Simulation summary

| Formula | Space group | Theory | Result |
|---|---|---|---|
| Cs4Te3S3 | P21 | r²SCAN | electronic permittivity by r2SCAN 5.26 |
| FeOs2GaAlSi3 | P-1 | r²SCAN | volume 13.6 Å³ per atom |
| AlRe3O12(11-20) surface | R3 | r²SCAN | surface energy 0.29 J/m² |
| ScBeSi | P63/mmc | r2SCAN+rVV10 | formation energy -0.64 eV per atom |